Computed values

Within r2SCAN-D4//ωB97X-D3(BJ), the gas-phase DEA reaction GeF2Cl + e⁻ → GeFCl + F⁻ (remark: not checked against measurements) is found to have a thermochemical threshold energy at 0 K of -0.06 eV.
Within ωB97M-V//ωB97X-D3(BJ), the gas-phase dissociative electron attachment e⁻ + ZrCl4(AsH3) → ZrCl3(AsH3)⁻ + Cl (remark: not checked against measurements) is found to have a thermochemical threshold energy at 0 K of 3.36 eV.
Within ωB97M-V//ωB97X-D3(BJ), the gas-phase dissociative electron attachment e⁻ + mmp → CH3OCH2C(O)CH3⁻ + CH3 (parent molecule: 1-methoxy-2-methyl-2-propoxyl radical) (remark: not checked against measurements) is found to have a thermochemical threshold energy at 0 K of 0.91 eV.
Within PBE0-D3(BJ)//ωB97X-D3(BJ), the gas-phase ion-pair formation e⁻ + AlMe2I → AlMe2⁺ + I⁻ + e⁻ (remark: not checked against measurements) is found to have a thermochemical threshold energy at 0 K of 6.94 eV.
Within ωB97M-V//ωB97X-D3(BJ), the gas-phase dissociative ionization e⁻ + Ta(NEt)H3 → Ta(NEt)H2 + H⁺ + 2 e⁻ (remark: not checked against measurements) is found to have a thermochemical threshold energy at 0 K of 16.87 eV.
the gas-phase dissociative electron attachment e⁻ + LaCl3 → LaCl2 + Cl⁻ was studied in PBE0-D3(BJ)//ωB97X-D3(BJ) (remark: not checked against measurements), where its thermochemical threshold energy at 0 K equals 1.71 eV.
Within ωB97M-V//ωB97X-D3(BJ), the gas-phase electron-impact dissociative ionization e + MnBr3 → MnBr2⁺ + Br + 2e (remark: not checked against measurements; spin-contaminated) is found to have a thermochemical threshold energy at 0 K of 11.27 eV.
Within B2GP-PLYP-D3(BJ)//ωB97X-D3(BJ), the gas-phase ion-pair formation e⁻ + Cu(nacnac)(PH3) → Cu(PH3)⁻ (as loosely held pieces) + nacnac⁺ (rearranged) + e⁻ (nacnac: N,N'-dimethyl-2,4-pentanediiminato) (remark: not checked against measurements) is found to have a thermochemical threshold energy at 0 K of 8.09 eV.
Within ωB97M-V//ωB97X-D3(BJ), the gas-phase DEA reaction TiCl4(CO) + e⁻ → TiCl3(CO) + Cl⁻ (remark: not checked against measurements) is found to have a thermochemical threshold energy at 0 K of -0.46 eV.
ZnF⁻ formation by electron attachment to gas-phase ZnHF with loss of a neutral hydrogen atom was studied in CCSD(T)//ωB97X-D3(BJ) (remark: not checked against measurements), where its thermochemical threshold energy at 0 K equals 1.53 eV.
the BCl⁺ + OH⁻ channel in the electron-impact ion-pair dissociation of gas-phase BCl(OH) was studied in ωB97M-V//ωB97X-D3(BJ) (remark: not checked against measurements), where its thermochemical threshold energy at 0 K equals 12.76 eV.
the gas-phase dissociative ionization e⁻ + AlCpCl → AlCl⁺ + Cp + 2 e⁻ was studied in PBE0-D3(BJ)//ωB97X-D3(BJ) (remark: not checked against measurements), where its thermochemical threshold energy at 0 K equals 10.88 eV.
the gas-phase ion-pair formation e⁻ + HMe-amd → CH3NHCNCH3⁺ + CH3⁻ + e⁻ (parent molecule: N,N'-dimethylacetamidine) was studied in B2GP-PLYP-D3(BJ)//ωB97X-D3(BJ) (remark: not checked against measurements), where its thermochemical threshold energy at 0 K equals 9.34 eV.
Within ωB97M-V//ωB97X-D3(BJ), the gas-phase ion-pair formation e⁻ + IrCp(cod) → Ir(cod)⁺ + Cp⁻ + e⁻ (cod: 1,5-cyclooctadiene) (remark: not checked against measurements) is found to have a thermochemical threshold energy at 0 K of 9.12 eV.
Within CCSD(T)//ωB97X-D3(BJ), Cl⁺ fragment ion production via e⁻ + TaCl3(NH2) → TaCl2(NH2) + Cl⁺ + 2e⁻ in the gas phase (remark: not checked against measurements; a ground state's spin is unsure) is found to have a thermochemical threshold energy at 0 K of 17.30 eV.
fragmentation of a free ReI molecule into atomic rhenium and the I⁻ anion upon electron capture was studied in B2GP-PLYP-D3(BJ)//ωB97X-D3(BJ) (remark: not checked against measurements; a ground state's spin is unsure), where its thermochemical threshold energy at 0 K equals -0.95 eV.
the gas-phase dissociative ionization e⁻ + AlMe2(NEt2) → AlMe(NEt2) + CH3⁺ + 2 e⁻ was studied in PBE0-D3(BJ)//ωB97X-D3(BJ) (remark: not checked against measurements), where its thermochemical threshold energy at 0 K equals 13.41 eV.
the gas-phase dissociative ionization e⁻ + SiEt2 → SiEt⁺ + C2H5 + 2 e⁻ was studied in ωB97M-V//ωB97X-D3(BJ) (remark: not checked against measurements), where its thermochemical threshold energy at 0 K equals 9.60 eV.
the gas-phase dissociative ionization e⁻ + Ir(iPr-amd) → Ir⁺ + iPr-amd + 2 e⁻ (iPr-amd: N,N'-diisopropylacetamidinato) was studied in ωB97M-V//ωB97X-D3(BJ) (remark: not checked against measurements; a ground state's spin is unsure), where its thermochemical threshold energy at 0 K equals 11.96 eV.
the gas-phase dissociative ionization e⁻ + SnHEt3 → SnHEt2⁺ + C2H5 + 2 e⁻ was studied in r2SCAN-D4//ωB97X-D3(BJ) (remark: not checked against measurements), where its thermochemical threshold energy at 0 K equals 9.02 eV.
the gas-phase dissociative ionization e⁻ + VO(OMe)2 → VO(OMe)⁺ + OCH3 + 2 e⁻ was studied in ωB97M-V//ωB97X-D3(BJ) (remark: not checked against measurements), where its thermochemical threshold energy at 0 K equals 11.90 eV.
Within PBE0-D3(BJ)//ωB97X-D3(BJ), the gas-phase ion-pair formation e⁻ + W(SiMe3)F5 → W(SiMe3)F4⁺ + F⁻ + e⁻ (remark: not checked against measurements; a ground state's spin is unsure) is found to have a thermochemical threshold energy at 0 K of 8.62 eV.
the gas-phase dissociative ionization e⁻ + SiH2Me → SiH2⁺ + CH3 + 2 e⁻ was studied in CCSD(T)//ωB97X-D3(BJ) (remark: not checked against measurements), where its thermochemical threshold energy at 0 K equals 11.83 eV.
Within CCSD(T)//ωB97X-D3(BJ), electron-impact cracking of SiCl2(NCO) gas to SiCl2⁺ + NCO + 2e⁻ (remark: not checked against measurements) is found to have a thermochemical threshold energy at 0 K of 12.76 eV.
Within CCSD(T)//ωB97X-D3(BJ), the gas-phase ion-pair formation e⁻ + SbH2(OEt) → SbH2⁻ + OEt⁺ (rearranged) + e⁻ (remark: not checked against measurements) is found to have a thermochemical threshold energy at 0 K of 7.79 eV.
the gas-phase dissociative electron attachment e⁻ + SiH3(iBu) → SiH2(iBu) + H⁻ was studied in CCSD(T)//ωB97X-D3(BJ) (remark: not checked against measurements), where its thermochemical threshold energy at 0 K equals 3.20 eV.
Within PBE0-D3(BJ)//ωB97X-D3(BJ), the gas-phase dissociative ionization e⁻ + ZrCp2Me → ZrCpMe + Cp⁺ + 2 e⁻ (remark: not checked against measurements) is found to have a thermochemical threshold energy at 0 K of 12.83 eV.
the gas-phase ion-pair formation e⁻ + SiEtF → SiEt⁺ + F⁻ + e⁻ was studied in B2GP-PLYP-D3(BJ)//ωB97X-D3(BJ) (remark: not checked against measurements), where its thermochemical threshold energy at 0 K equals 9.66 eV.
Within PBE0-D3(BJ)//ωB97X-D3(BJ), the gas-phase electron-impact dissociative ionization e + WHCl3 → WCl3⁺ + H + 2e (remark: not checked against measurements; a ground state's spin is unsure) is found to have a thermochemical threshold energy at 0 K of 10.95 eV.
Mo(CO)⁻ formation by electron attachment to gas-phase MoBr(CO) with loss of a neutral bromine atom was studied in B2GP-PLYP-D3(BJ)//ωB97X-D3(BJ) (remark: not checked against measurements; a ground state's spin is unsure), where its thermochemical threshold energy at 0 K equals 3.55 eV.
the gas-phase DEA reaction FeOF2 + e⁻ → FeOF + F⁻ was studied in CCSD(T)//ωB97X-D3(BJ) (remark: not checked against measurements; some of this molecule's thresholds have a large triples correction; a ground state's spin is unsure), where its thermochemical threshold energy at 0 K equals 0.21 eV.
Within r2SCAN-D4//ωB97X-D3(BJ), the gas-phase dissociative ionization e⁻ + ZnCl(OiPr) → Zn(OiPr) + Cl⁺ + 2 e⁻ (remark: not checked against measurements) is found to have a thermochemical threshold energy at 0 K of 17.47 eV.